Simulation summary

## CsPdCl3 (Pm-3m)
r2SCAN+rVV10 results
volume: 24.9 Å³/atom

## Y2Ir5B4 (Fmmm)
DFT (r2SCAN) results
shear modulus: 121 GPa
Young's modulus: 309 GPa
Poisson ratio: 0.28
density: 13 g/cm³
hydrostatic bulk modulus: 230 GPa
universal anisotropy index: 0.23

## Ba3Al2ZrO8 (P-3m1)
r2SCAN shifted to the HSE06 gap results
onset of direct absorption at 1 per μm: 5.28 eV
calculated onset above band gap: 0.09 eV
onset of direct absorption at 10 per μm: 6.12 eV
direct absorption at 589 nm: 0.00 per μm
efficiency of an ideal solar cell 0.5 μm thick by direct absorption: 0.0 %

## Li4PbNiO6 (C2)
r2SCAN+U results
nearest neighbours (Ni–O): 1.88 Å
nearest neighbours (Li–O): 1.94 Å
nearest neighbours (Pb–O): 2.16 Å

## LaIrCuSi2 (I-4m2)
DFT (r2SCAN) results
reflectance (450 nm): 38 %
reflectance (550 nm): 45 %
reflectance (633 nm): 46 %
reflectance (650 nm): 46 %

## Au5InTe (P4/mmm)
DFT (r2SCAN) results
mean Bader charge (Au): -0.23 e
mean Bader charge (In): 0.98 e
mean Bader charge (Te): 0.17 e

## Li3CoMn2O6 (C2)
r2SCAN+U shifted to the HSE06 gap results
refractive index at long wavelengths: 2.16
electronic permittivity: 4.68
refractive index at 589 nm: 2.28
birefringence at long wavelengths: 0.203
birefringence at 589 nm: 0.226
onset of direct absorption at 1 per μm: 2.73 eV

## Sr(N3)F (P21/m)
DFT (r2SCAN) results
volume: 14.4 Å³/atom

## MoFeIr6 (P4/mmm)
DFT (r2SCAN) results
plasma frequency: 4.32 eV
rms Fermi velocity: 4.22 ×10⁵ m/s
resistivity times mean free path: 12.6 ×10⁻¹⁶ Ω m²
lowest plasma frequency: 4.15 eV
highest plasma frequency: 4.41 eV
resistivity times mean free path along best axis: 11.9 ×10⁻¹⁶ Ω m²

## Ti2Ni3Pd3 (Pmmm)
DFT (r2SCAN) results
unscreened plasma energy of free electrons: 2.28 eV
least unscreened plasma energy over polarisations: 2.17 eV
lowest plasmon: 10.55 eV
sunlight absorbed by an opaque piece: 36 %
daylight through a 10 nm film: 8 %
width of hyperbolic range: 0.00 eV

## Y2W2O7 (C2/m)
r2SCAN+U results
nearest neighbours (W–O): 1.98 Å
nearest neighbours (Y–O): 2.19 Å

## Hf3TiIn2C2 (P3m1)
DFT (r2SCAN) results
shear modulus: 101 GPa
Young's modulus: 244 GPa
Poisson ratio: 0.20
density: 10.2 g/cm³
hydrostatic bulk modulus: 137 GPa
universal anisotropy index: 0.06